First-principles data

r2SCAN-D4//PBE0-D3(BJ) gives the gas-phase reaction Al(CH3CH(CH2)CH3)2(MeCp) → Al(CH3CH(CH2)CH3)(MeCp)(CH3) + CH3CHCH2 (remark: the same calculation in ωB97M-V missed its lab check on main-group barriers; a bond opens before this saddle, over an unknown barrier) an enthalpy barrier at 298 K for one step of 151.8 kJ mol⁻¹.

ωB97M(2)//PBE0-D3(BJ) gives the gas-phase reaction TiF4 + NH3 → TiF3(NH2) + HF (remark: not checked against measurements; the saddle lies below the separated products; the barrier from the reactants' complex may be much higher) a one-step activation enthalpy at 298 K relative to the separated reactants of 78.7 kJ mol⁻¹.

PBE0-D3(BJ)//ωB97X-D3(BJ) predicts that the gas-phase reaction HN(CH3)2 + cyclo[OSiH2OSiH2OSiH2OSiH2] → CH3N(CH3)SiH2OSiH2OSiH2OSiH2OH (second reactant: a molecular model of a siloxane ring of four Si; surface modeled: silica) (remark: not checked against measurements) has a Δ‡H at 298 K (singlet PES, referenced to separated reactants) of 77.2 kJ mol⁻¹.

CCSD(T)//ωB97X-D3(BJ) predicts that the gas-phase reaction between MoO$_{2}$Br$_{2}$ and atomic H yielding MoO$_{2}$Br and HBr by abstraction (remark: the same calculation in ωB97M-V missed its lab check on activation energies; a far lower saddle may exist; its basis overbinds saddles with such heavy atoms, so the barrier is probably too low) has an activation enthalpy at 298 K relative to the separated reactants on the doublet surface of 25.0 kJ mol⁻¹.

r2SCAN+rVV10//PBE0-D3(BJ) gives the gas-phase reaction AlH2(dmap) → AlH2(CH3N(CH2)CH3) + CH3CHO (dmap: 1-dimethylamino-2-propoxide) (remark: the same calculation in ωB97M-V missed its lab check on main-group barriers; the saddle lies below the separated products) an enthalpy barrier at 298 K for one step of 234.0 kJ mol⁻¹.

CCSD(T)//PBE0-D3(BJ) gives the gas-phase reaction PEt3 + HF → PEt2F + C2H6 (remark: not checked against measurements; the barrier from the reactants' complex may be much higher) a one-step activation enthalpy at 298 K relative to the separated reactants of 257.8 kJ mol⁻¹.

CCSD(T)//PBE0-D3(BJ) gives the gas-phase reaction Ir(EtCp)(chd) + NH3 → Ir(NH2)(chd) + EtCpH (chd: 1,3-cyclohexadiene) (remark: not checked against measurements; the saddle lies below the separated products; the barrier from the reactants' complex may be much higher) a one-step activation enthalpy at 298 K relative to the separated reactants of 168.3 kJ mol⁻¹.

CCSD(T)//PBE0-D3(BJ) predicts that the gas-phase reaction Hf(MeCp)2Me(OMe) + HF → Hf(MeCp)2MeF + MeOH (remark: not checked against measurements; the reactants first form a complex; the barrier from the reactants' complex may be much higher) has a one-step activation enthalpy at 298 K relative to the separated reactants of -17.7 kJ mol⁻¹.

PBE0-D3(BJ) gives the gas-phase reaction PCl3 + H2O → PCl2(OH) + HCl (remark: not checked against measurements; the barrier from the reactants' complex may be much higher) a one-step activation enthalpy at 298 K relative to the separated reactants of 170.0 kJ mol⁻¹ and an entropy of activation at 298 K and 1 bar (elementary step, from separated reactants) of -139 J/(mol K).

ωB97M-V//ωB97X-D3(BJ) predicts that the abstraction reaction IrCl3 + H → IrCl2 + HCl in the gas phase (remark: this method missed its lab check on activation energies; strong spin-orbit coupling is left out) has a ΔH‡(298 K) from separated reactants on the quartet surface of -159.2 kJ mol⁻¹.

r2SCAN+rVV10//PBE0-D3(BJ) predicts that the gas-phase reaction Si3H8 → SiH3SiSiH3 + H2 (remark: the same calculation in ωB97M-V missed its lab check on main-group barriers; the saddle lies below the separated products) has an enthalpy barrier at 298 K for one step of 187.7 kJ mol⁻¹.

PW6B95-D3(BJ)//ωB97X-D3(BJ) predicts that the gas-phase silylation TiCpCl3 + Si2H6 → Ti(SiH3)CpCl2 + SiH3Cl (remark: not checked against measurements) has a Δ‡H at 298 K (singlet PES, referenced to separated reactants) of 168.8 kJ mol⁻¹.

PBE0-D3(BJ)//ωB97X-D3(BJ) predicts that the gas-phase silylation Ni(CH2CHCH2)Cp + SiH4 → Ni(CH2CHCH2)(SiH3) + CpH (remark: not checked against measurements; the saddle lies below the separated products; part of the path wasn't followed, so the barrier may be higher) has a Δ‡H at 298 K (singlet PES, referenced to separated reactants) of 90.8 kJ mol⁻¹.

ωB97M(2)//PBE0-D3(BJ) predicts that the gas-phase reaction Co(EtCp)2 → Co + [CH3][CH2][C]1[CH][CH][CH][CH]1[CH]1[CH][CH][CH][C]1[CH2][CH3] (remark: the same calculation in ωB97M-V missed its lab check on main-group barriers; the saddle lies below the separated products; a ground state's spin is unsure; a bond opens before this saddle, over an unknown barrier; the products need a change of spin) has an enthalpy barrier at 298 K for one step of 318.2 kJ mol⁻¹.

r2SCAN-D4//ωB97X-D3(BJ) gives the gas-phase reaction InCl$_{3}$ + HCOOH → In(HCOO)Cl$_{2}$ + HCl (remark: the same calculation in ωB97M-V missed its lab check on activation energies; the saddle lies below the separated products) a Δ‡H at 298 K (singlet PES, referenced to separated reactants) of -16.1 kJ mol⁻¹.

CCSD(T)//ωB97X-D3(BJ) gives the gas-phase abstraction HfCl4 + SiCl3 → HfCl3 + SiCl4 (remark: the same calculation in ωB97M-V missed its lab check on activation energies; the saddle lies below the separated products; strong spin-orbit coupling is left out; its basis overbinds saddles with such heavy atoms, so the barrier is probably too low) an activation enthalpy at 298 K relative to the separated reactants on the doublet surface of 34.3 kJ mol⁻¹.

r2SCAN-D4//ωB97X-D3(BJ) gives the gas-phase reaction WCl5 + Si(NH2)(OSiH3)3 → W(NH2)Cl4 + SiCl(OSiH3)3 (second reactant: a molecular model of an amino group on oxide; surface modeled: silicon oxynitride) (remark: not checked against measurements; strong spin-orbit coupling is left out) an activation enthalpy at 298 K relative to the separated reactants on the doublet surface of 2.0 kJ mol⁻¹.

r2SCAN+rVV10//PBE0-D3(BJ) predicts that the gas-phase reaction Al(CH3CH(CH2)CH3)F2 → Al(CH3)F2 + CH3CHCH2 (remark: the same calculation in ωB97M-V missed its lab check on main-group barriers) has an enthalpy barrier at 298 K for one step of 127.7 kJ mol⁻¹.

ωB97M-V//ωB97X-D3(BJ) gives the homogeneous gas reaction SnCl$_{2}$ + SiH$_{3}$ → SnCl + SiH$_{3}$Cl (abstraction route) (remark: this method missed its lab check on activation energies) an activation enthalpy at 298 K relative to the separated reactants on the doublet surface of -37.7 kJ mol⁻¹.

PBE0-D3(BJ)//ωB97X-D3(BJ) gives the abstraction reaction TiI4 + H → TiI3 + HI in the gas phase (remark: the same calculation in ωB97M-V missed its lab check on activation energies) an activation enthalpy at 298 K relative to the separated reactants on the doublet surface of -4.3 kJ mol⁻¹.

ωB97M-V//PBE0-D3(BJ) gives the gas-phase reaction AlMe2(OiPr) → AlMe2(OH) + propene (remark: not checked against measurements) a one-step enthalpic barrier at 298 K of 262.5 kJ mol⁻¹, a one-step Gibbs energy of the transition state relative to the reactants at 298 K and 1 bar of 261 kJ mol⁻¹, a one-step Gibbs energy of the transition state relative to the reactants at 500 K and 1 bar of 260 kJ mol⁻¹ and a one-step Gibbs energy of the transition state relative to the reactants at 700 K and 1 bar of 258 kJ mol⁻¹.

ωB97M-V//PBE0-D3(BJ) gives the gas-phase reaction ZnH2 + HF → ZnHF + H2 (remark: not checked against measurements; the barrier from the reactants' complex may be much higher) a one-step activation enthalpy at 298 K relative to the separated reactants of 32.2 kJ mol⁻¹, a single-step activation free energy from separated reactants at 298 K and 1 bar of 65 kJ mol⁻¹, a single-step activation free energy from separated reactants at 500 K and 1 bar of 88 kJ mol⁻¹ and a single-step activation free energy from separated reactants at 700 K and 1 bar of 111 kJ mol⁻¹.

ωB97M-V//ωB97X-D3(BJ) gives the gas-phase abstraction Ru(C2H5)Cp(CO)2 + CH3 → Ru(C2H4)Cp(CO)2 + CH4 (remark: this method missed its lab check on activation energies) an activation enthalpy at 298 K relative to the separated reactants on the doublet surface of 42.8 kJ mol⁻¹.

PW6B95-D3(BJ)//ωB97X-D3(BJ) predicts that the gas-phase reaction CoCp(CO)2 + Si(NH2)4 → Co(NHSi(NH2)3)(CO)2 + CpH (second reactant: a molecular model of an amino group; surface modeled: silicon nitride) (remark: not checked against measurements; another of the model's groups binds in the highest saddle, which may lie too low) has a ΔH‡(298 K) relative to separated reactants on the triplet surface of 132.9 kJ mol⁻¹.